Calculated properties

According to LDA, wurtzite GaN with Zn on 6.25% of the cation sites and Mo on 2.08% of the cation sites (stress-free, one quasi-random Ga44Zn3MoN48 cell, uniform polarization reversal through the layered hexagonal structure) (remark: not checked against measurements) has a polarisation switching barrier of 423.3 meV per formula unit, an energy difference between the reversed and initial states at fixed dopant positions of -3.5 meV per formula unit and a Ps along c (ΔP/2) of 135.7 μC/cm². At the HSE06-D3//r2SCAN+rVV10 level, SiH3Cl adsorbed on Si(100)-(2×1), with one OH and one H on each dimer, and every OH on the same side of the row (coverage 0.85 per nm², intact) (remark: not checked against measurements) shows an adsorption energy E_ads (negative = exothermic) of -0.49 eV.